Computed values

AlAuLaSi₂ in I4mm, No. 107
functional: hybrid DFT (HSE06)
calculated band gap: 0.00 eV

LiNbO3-type SnZnO₃
functional: DFT-PBEsol
remark: without LO-TO splitting
highest zone-center phonon: 669 cm-1

B₅N₄P in I4̄, No. 82
functional: PET-MAD-S 1.6+D3(BJ) (machine-learned potential)
shear modulus (Hill average): 302.3 GPa
Young's modulus (Hill average): 673.9 GPa
elastic constant C11: 658.5 GPa
elastic constant C12: 84.98 GPa
elastic constant C13: 130.3 GPa
elastic constant C33: 615.0 GPa

Li2PdSb in F-43m
functional: DFT (r2SCAN)
resistivity at 300 K: 14.2 μΩ cm